amorphous GaZnO_x (Ga/Zn = 1/2), Zn atom (bonded to 3 O and 1 H; to 4 O without the defect; 1.82 Å from the defect) at an O vacancy holding one H (charge +1; as H on metal; the missing O was bonded to 2 Ga and 1 Zn; nearest metals Zn at 1.9 Å, Ga at 2.0 Å, Ga at 2.4 Å, Zn at 3.2 Å and Ga at 3.3 Å) by HSE06 on r2SCAN geometries (remark: such values missed their lab check; a learned potential made the glass) -> QCC C_Q for Zn-67 -26.4 MHz
amorphous Ga-Zn oxide (Ga:Zn = 2:1), Zn atom (bonded to 4 O; to 5 O without the defect; 3.93 Å from the defect) at an O vacancy (charge 0; the missing O was bonded to 3 Ga; nearest metals Ga at 1.3 Å, Ga at 1.8 Å, Ga at 2.9 Å, Zn at 3.4 Å and Ga at 3.5 Å) by HSE06 on r2SCAN geometries (remark: such values missed their lab check; a learned potential made the glass; includes a lasting rearrangement of the glass) -> QCC C_Q for Zn-67 32.3 MHz
amorphous GaZnO_x (Ga/Zn = 1/5), Zn atom (bonded to 4 O; 3.13 Å from the defect) at an O vacancy (charge +2; the missing O was bonded to 1 Ga and 2 Zn; nearest metals Zn at 1.8 Å, Zn at 1.8 Å, Ga at 2.9 Å, Zn at 3.1 Å and Zn at 3.5 Å) by DFT (r2SCAN) (remark: such values missed their lab check; a learned potential made the glass) -> QCC C_Q for Zn-67 -19.0 MHz, η_Q 0.61
amorphous In-Zn oxide (In:Zn = 1:3), Zn atom (bonded to 4 O; 3.83 Å from the defect) at interstitial H (charge +1; as a hydroxyl; nearest metals Zn at 2.4 Å, Zn at 2.4 Å, Zn at 2.6 Å, Zn at 2.6 Å and In at 2.6 Å) by DFT (r2SCAN) (remark: such values missed their lab check; a learned potential made the glass) -> QCC C_Q for Zn-67 15.9 MHz, η_Q 0.74
amorphous InZnO_x (In/Zn = 1/2), Zn atom (bonded to 4 O; 3.06 Å from the defect) at interstitial H (charge -1; as a hydroxyl; nearest metals Zn at 2.7 Å, In at 2.7 Å, Zn at 2.8 Å, Zn at 3.1 Å and Zn at 3.1 Å) by DFT (r2SCAN) (remark: such values missed their lab check; a learned potential made the glass; it may ionize in a larger cell; metals trap two of the electrons, and in HSE06 such forms are almost never as stable as charge +1; includes a lasting rearrangement of the glass) -> QCC C_Q for Zn-67 20.5 MHz, η_Q 0.42
amorphous InZnO_x (In/Zn = 1/5), Zn atom (bonded to 4 O; 3.11 Å from the defect) at an O vacancy holding one H (charge +1; as H on metal; the missing O was bonded to 4 Zn; nearest metals Zn at 1.9 Å, Zn at 2.0 Å, Zn at 2.1 Å, Zn at 3.1 Å and Zn at 3.1 Å) by LAK on r2SCAN geometries (remark: such values missed their lab check; a learned potential made the glass) -> QCC C_Q for Zn-67 -8.4 MHz
amorphous GaZnO_x (Ga/Zn = 1/1), Zn atom (bonded to 4 O; 3.61 Å from the defect) at interstitial H (charge -1; as a hydroxyl; nearest metals Zn at 2.3 Å, Zn at 2.5 Å, Zn at 2.6 Å, Zn at 2.6 Å and Ga at 2.8 Å) by LAK on r2SCAN geometries (remark: such values missed their lab check; a learned potential made the glass; metals trap two of the electrons) -> QCC C_Q for Zn-67 20.5 MHz